Computed values

Co₇AuAs₁₆O₄₈ (C2/m) by DFT-HSE06 -> calculated band-gap energy 2.46 eV
CoNb₂S₆ (P-3m1) by r2SCAN+rVV10 -> bulk elastic modulus 55 GPa
Ba₂₁P₄S₁₄ (C2/m) by r2SCAN+rVV10 -> volume per atom 36.7 A^3/atom
Ti₃O₂N₂ (0001) surface (R-3m) by DFT-r2SCAN -> specific surface energy 0.04 J/m²
ordered Sn₀.₁Si₀.₉ (C2/m) by DFT-r2SCAN -> volume per atom 21.4 A^3/atom
TiMoB₃ (101) surface (Cmcm) by DFT-r2SCAN -> work function 4.46 eV
Cs₄RbTh₁₀Ga₂₄ (Pmm2) by r2SCAN+rVV10 -> formation energy -0.58 eV atom⁻¹
Ba₂CaCu₂Si₂ (Immm) by r2SCAN+rVV10 -> formation energy -0.31 eV atom⁻¹
Ni₂Sc₂O₇ (Fd-3m) by r2SCAN+U -> net magnetization 0.00 μB/atom
Ti2TcBe (P4/mmm), (110) surface by DFT-r2SCAN -> specific surface energy 2.52 J/m²
Ca₃Pd₂C₁₂ (P6/mmm) by DFT-r2SCAN -> crystallographic density Dx 3.77 g/cc, signed distance to the hull of all other phases (positive above) 31 meV per atom, E_coh 6.40 eV atom⁻¹, DOS at EF 0.30 per eV per atom
Co₄(HPO₂Cl)(H₂PO₂)₃Cl₄·4H₂O (P1) by r2SCAN+U+rVV10 -> calculated band-gap energy 3.65 eV